With optB86b-vdW on r2SCAN geometries, we obtain for vacancy-assisted Nb migration in IrSi in Pnma (Ir-substitutional, in a pair with V_Ir, axes chosen so that c > a > b) (remark: the same calculation in r2SCAN missed its lab check; an upper bound) an E_a for diffusion at constant c_v of 2.69 eV.

With PBEsol on r2SCAN geometries, we obtain for Ni migration by the vacancy mechanism in HfC in Fm-3m (on C's site, paired with a vacancy of C) (remark: the same calculation in r2SCAN missed its lab check) an E_a for diffusion at constant c_v of 2.83 eV.

With PBEsol on r2SCAN geometries, we obtain for vacancy-assisted Sc migration in OsAl in Pm-3m (substitutional on the Al site, paired with V_Al) (remark: the same calculation in r2SCAN missed its lab check; an upper bound) an E_a for diffusion at constant c_v of 3.82 eV.